Simulation summary

At the r2SCAN meta-GGA level, a Ga atom (bonded to 4 O; 3.42 Å from the defect) at an O vacancy holding one H (charge -1; as H on metal; the missing O was bonded to 1 In and 3 Zn; nearest metals In at 1.4 Å, Zn at 2.2 Å, Zn at 2.4 Å, Zn at 3.0 Å and In at 3.2 Å) in glassy InGaZnO4 (remark: such values missed their lab check; a learned potential made the glass; metals trap two of the electrons, and in HSE06 such forms are almost never as stable as charge +1; includes a lasting rearrangement of the glass) shows a ⁷¹Ga quadrupolar coupling constant C_Q of 9.5 MHz and an electric-field-gradient (EFG) asymmetry η of 0.12.
According to LAK on r2SCAN geometries, a Ga atom (with a share of the trapped electrons; neighbours O at 1.83, 1.88 and 1.94 Å; nearest metal Ga at 2.48 Å; 1.69 Å from the defect) at an O vacancy (charge 0; the missing O was bonded to 1 In and 2 Ga; nearest metals Ga at 1.4 Å, Ga at 1.7 Å, In at 2.3 Å, Ga at 3.5 Å and Zn at 3.6 Å) in amorphous phase of In-Ga-Zn-O with 2:3:1 cation stoichiometry (remark: such values missed their lab check; a learned potential made the glass) has a ⁷¹Ga quadrupolar coupling constant C_Q of -21.8 MHz and an electric-field-gradient (EFG) asymmetry η of 0.48.